r²SCAN predicts that Cl occupying the oxygen site in a-Ga2O3 (charge -1, as a chloride ion, with two electrons trapped near it, with Cl bonded to Ga at 2.24 Å, Ga at 2.34 Å) (remark: a learned potential made the glass) has a highest harmonic vibrational frequency of the defect atoms (host fixed) of 328 cm⁻¹ and a Bader charge on that Cl atom of -0.65 e. HSE06 + one-dimensional multiphonon theory gives the B_{Ga}-V_{Ga} associate in alpha-GaN (μ_tot(q = -1) = 2 μB, μ_tot(q = -2) = 1 μB) (remark: from an extrapolated curve; such values missed their lab check badly, and real capture can be far faster) a direct multiphonon-emission cross section for conduction-band electron capture at room temperature, q = -1 of 3.5e-21 cm², a direct multiphonon-emission cross section for conduction-band electron capture at 150 K, q = -1 of 5.1e-22 cm², a direct multiphonon-emission cross section for conduction-band electron capture at 450 K, q = -1 of 1.4e-20 cm², a direct multiphonon rate coefficient for electron capture at room temperature into the defect with initial charge q = -1 of 9.2e-14 cm³/s and an Eσ for electron capture near 300 K, initial charge state q = -1 of 0.08 eV. RPBE//rev-vdW-DF2 gives the dissociation of adsorbed HF into adsorbed F and H on Al-terminated Al3Ta(110) (remark: not checked against measurements) a reaction energy with each species adsorbed separately of -1.12 eV. r²SCAN predicts that an In atom (bonded to 5 O; 2.57 Å from the defect) at interstitial H (charge +1; as a hydroxyl; nearest metals In at 2.6 Å, In at 2.7 Å, In at 2.8 Å, Ga at 2.8 Å and Zn at 2.9 Å) in amorphous InGaZnO4 (cooled at 270 K/ps) (remark: not checked against measurements; a learned potential made the glass; includes a lasting rearrangement of the glass; without the cell's charged background, about 0.2 eV higher per unit of positive charge; with the core hole its sign may differ) has an In 1s binding energy shift in the initial-state approximation, relative to the In mean in the pristine film of 0.42 eV and an In 1s BE shift (initial state only, same atom, defective minus pristine) of 0.20 eV. r2SCAN-D4//ωB97X-D3(BJ) predicts that the reaction Mo(CO)4(N2)(g) + e⁻ → Mo(CO)4(g) + N2⁺(g) + 2e⁻ (remark: not checked against measurements) has a thermochemical threshold at 0 K of 16.49 eV. r²SCAN gives C interstitial migration in Ni2Si (space group No. 62) (highest saddle point on the [010] migration path, C adjacent to 3 Si and 4 Ni) a Bader charge on C of -1.64 e and a QTAIM atomic basin volume of C of 9.6 Å³. r2SCAN+rVV10//rev-vdW-DF2 predicts that the reaction Ta(N(CH3)2)2* → Ta(CH3NCH2)(N(CH3)2)* + H* on Si-terminated TaSi2(10-12) (remark: this method puts whole depositions too far uphill) has a reaction energy with each species adsorbed separately of 0.02 eV. LAK on r2SCAN geometries predicts that a Ga atom (bonded to 4 O; 3.24 Å from the defect) at interstitial H (charge +1; as a hydroxyl; nearest metals In at 2.6 Å, Zn at 2.6 Å, In at 2.7 Å, In at 2.8 Å and Ga at 3.2 Å) in amorphous indium gallium zinc oxide with an atomic ratio of In:Ga:Zn = 4:1:1 (remark: such values missed their lab check; a learned potential made the glass) has a ⁷¹Ga NMR quadrupolar coupling parameter C_Q of -17.8 MHz. ωB97M-V//PBE0-D3(BJ) gives gaseous Co(dmap)2 (dmap: 1-dimethylamino-2-propoxo) an energy of the quartet relative to the doublet of 21.3 kJ/mol. non-spin-polarized r2SCAN+rVV10//rev-vdW-DF2 gives the reaction CH3CH2CH3* → CH3CH2CH2* + H* on β-Mo2N(001) (remark: the same calculation in rev-vdW-DF2 missed its lab check; these minima needn't be the lowest) an ETS − E_min, with min the local minimum just before the transition state of 0.766 eV and a reverse activation energy relative to the adjacent product-side local minimum of 0.767 eV. B2GP-PLYP-D3(BJ)//ωB97X-D3(BJ) gives the gas-phase dissociation In(hmds) → In + hmds (hmds: bis(trimethylsilyl)amido) (remark: not checked against measurements) an energy required to break the bond at T = 0 K of 3.73 eV. TASK predicts that an O vacancy with added H near the interface of amorphous SiO2 on amorphous InGaZnO4 (model 2) (3.2 Å into the amorphous InGaZnO4 from interface 1) (remark: one site in one model; one charge is only metastable; the glass itself may hold the carrier; the passivant doesn't stay bonded at the defect; includes a wider rearrangement of the stack; an unsure charge correction; the same calculation in HSE06 missed its lab check) has a Fermi level above the amorphous InGaZnO4 VBM at which charge states +3 and +2 have equal formation energy of 3.29 eV.